At the a mean-field microkinetic model on optB88-vdW//rev-vdW-DF2 (worse than guessing on published processes) level, the IrCl₃/SiCl₄/H₂ thermal ALD process for IrSi on Si-terminated IrSi(011) (b < a < c) (doses: 10 Pa for 2 s then 100 Pa for 10 s then 100 Pa for 10 s, with 5 s purges) (remark: this model missed its lab check; growth from the precursor alone may be false; some by-products' volatility is assumed; saturation is unsure, as dense layers rebuild the surface; unlimited, CVD-like growth from an endless supply of gas, off the film's composition) shows a net GPC (Ir, 300 °C) of 69 atoms/nm², a net GPC (Si, 300 °C) of 0.00 atoms/nm², a net GPC (Ir, 400 °C) of 2000 atoms/nm² and a net GPC (Si, 400 °C) of 0.00 atoms/nm².